Task: estimate the r²SCAN+rVV10 result for the reaction Mo(NMe2)3* + H2 → MoH(NMe2)2* + HNMe2 on non-crystalline HfO2 with 6.7 OH groups per square nanometre and Mo(NMe2)3 grafted onto O by amine elimination between Mo(NMe2)4 and a surface O-H group (cell footprint 1.19 nm²) (remark: one patch of a glass that a learned potential made; the precursor's own reaction is doubtful).
Answer: length of the new Mo-H bond in the product 1.80 Å